Simulation summary

Task: estimate the DFT (r2SCAN) result for C on N's site with added H near the interface of pseudomorphic Al0.25Ga0.75N on GaN(0001) (at a depth of 4.2 Å in GaN, measured from interface 1 between its Ga face (0001) and Al$_{0.25}$Ga$_{0.75}$N) (remark: one site in one model; not checked against measurements).
Answer: E$_{b}$,H (positive if bound) w.r.t. interstitial H 5.3 Å into GaN at E$_{F}$ = E$_{V}$(GaN) 0.76 eV, binding energy (bound if positive) versus interstitial H at a depth of 5.3 Å in GaN, Fermi energy at mid-gap of GaN 1.18 eV and dissociation energy to interstitial H 5.3 Å inside the GaN, Fermi level at the bottom of the GaN conduction band 0.97 eV